Simulation summary

| crystal | symmetry | method | E$_{form}$ [eV/atom] |
|---|---|---|---|
| InAl5As6 | P-3m1 | r²SCAN | -0.3 |
| scandium aluminate | R3c, no. 161 | DFT-LDA | -3.6 |
| Ta$_3$V$_3$B$_4$ | P2/m, no. 10 | PET-OMAD-S (machine-learned potential) | -0.7 |
| AgAl3 | R-3m | PET-OMat-S (machine-learned potential) | 0.0 |